DFT results

rev-vdW-DF2 gives ScBN2 (Amm2) a volumetric mass density of 3.583 g/cc, an average nearest-neighbor distance of 1.608 angstrom, a lattice parameter a of 2.878 angstrom, a unit-cell edge length b of 4.702 angstrom, a c-axis lattice parameter of 5.740 angstrom and a ⟨d_NN⟩ (Sc site, 3-fold coordination) of 2.089 angstrom.